Calculated properties

Task: estimate the GGA-PBEsol result for sodium mercury antimonide (Na₆HgSb) (space group P-6m2).
Answer: N(E) within ~0.4 eV of EF 0.370 states/eV per atom

Task: estimate the GGA-PBEsol result for neutral phosphorus on the antimony site in In₃NPSb (space group P3m1) (24-atom cell).
Answer: N(E) within ~0.4 eV of EF 0.192 states/eV per atom

Q: What does GGA-PBEsol give for Se substituting for B in HfTiBN (space group R3m) (25% Se)?
A: The N(E) within ~0.4 eV of EF is 0.373 states/eV per atom.

Task: estimate the PBE+D3(BJ) result for NbW₃S₂Se₆ (space group P1) (remark: doubtful).
Answer: N(E) within ~0.4 eV of EF 0.272 states/eV per atom